First-principles data

Compound	Symmetry	Functional	Energy of formation [eV per atom]
beta-K₂Hg₃Sn₂S₈	-	DFT-PBEsol	-0.55
HfTiN	Cmmm, orthorhombic	MACE-MPA-0 (machine-learned potential)	-1.32